DFT results

Crystal; System; Theory; Remark; Result
gaseous Rh(NMe2)3⁺; doublet, cation of: tris(dimethylamido)rhodium; ωB97X-D3(BJ); a structure keeps a stray imaginary mode; "rhodium–nitrogen distance (centre to ligand) 1.828 Å; N–Rh–N angle 120 degrees"
RhCl(CO)2 + (CH3)3CNH2 → Rh((CH3)3CNH)(CO)2 + HCl (protonolysis, gas phase); -; ωB97X-D3(BJ); -; "interatomic distance R(Rh-N) of the newly created bond in the first product 1.91 Å; Mayer bond order (MBO) of the newly formed Rh–N bond in the first product 0.88; Hirshfeld atomic charge of rhodium in product 1 0.22 e; length of the new hydrogen–chlorine bond in the second reaction product 1.28 Å; Mayer bond index for the H-Cl bond formed in the second product 0.99"
an intermediate of the gas-phase ligand exchange Rh(Me-amd)(CO)2 + AlH3 → RhH(CO)2 + AlH2(Me-amd); "singlet, with both the old and the new bonds; Me-amd: N,N'-dimethylacetamidinate"; ωB97X-D3(BJ); -; "interatomic distance R(Rh-N) for the bond cleaved during the reaction 2.07 Å; Rh–N Mayer BO (bond cleaved in the reaction) 0.38; interatomic distance R(Al-H) for the bond cleaved during the reaction 1.83 Å; Al–H Mayer BO (bond cleaved in the reaction) 0.36; distance between the Rh and H atoms that become bonded in the reaction 1.65 Å; Mayer bond order (MBO) of the Rh–H bond created during the reaction 0.58"
gaseous Rh(Me-amd)2⁻; singlet, anion of: bis(N,N'-dimethylacetamidinato)rhodium; ωB97X-D3(BJ); -; "rhodium–nitrogen distance (centre to ligand) 2.109 Å; smallest angle subtended at rhodium by two bonded nitrogen atoms 62 degrees; ∠(N–Rh–N)_max 180 degrees"